Computed values

Formula	Symmetry	Theory	Remark	Excess enthalpy over a mechanical mixture of P1 GaAlO3 and P1 InAlO3 [meV per atom]
InGaAl2O6	Cm	r2SCAN+D3(BJ)	doubtful: it includes the strain energy of another functional's geometry	-23.26